First-principles data

- H/Ge(100)-(2×1) (1 ML, one H per dimer atom), C atom (in C8H24N4Ta; bonded to 3 H and N; one of 8 alike) of the adsorbed product of the step Ge-H* + Ta(NMe2)5 → Ge-Ta(NMe2)4* + HNMe2, surface coverage 0.78 nm⁻²: r²SCAN+rVV10 (remark: the product may have lower forms) minimum bond distance r_min(C–H) 1.09 Å, largest bond length d(C–H) 1.10 Å, C–N bond length 1.45 Å, vertical offset Δz from the highest non-H atom of the pre-adsorption surface 3.8 Å
- zb-AlN:Li,Ta with Li on 8.33% and Ta on 8.33% of cation sites, fully relaxed, single Al40Li4Ta4N48 SQS: HSE06 on r²SCAN+rVV10 geometries (remark: this method missed its lab check) theoretical bandgap (counting any defect levels) 1.6 eV
- In-Ga-O in the amorphous phase (In:Ga at. ratio 2:1), O atom (bonded to 3 In and 1 Ga; 2.97 Å from the defect) at an O vacancy (charge +2; the missing O was bonded to 2 In and 1 Ga; nearest metals Ga at 2.0 Å, In at 2.0 Å, In at 2.5 Å, In at 3.4 Å and In at 3.4 Å): LAK on r²SCAN geometries (remark: such values missed their lab check; a learned potential made the glass) nuclear quadrupole coupling constant C_Q of ¹⁷O 2.40 MHz
- Ruddlesden-Popper phase Ba5Hf4O13, stress-free, space group Ccce, the ideal Ruddlesden-Popper cell's axes a ≤ b: LDA (remark: this method missed its lab check; its symmetry isn't settled) a-axis length 4.125 Å, b lattice parameter 4.125 Å, lattice constant c 37.963 Å, unit-cell volume per formula unit (V/Z) 322.92 Å3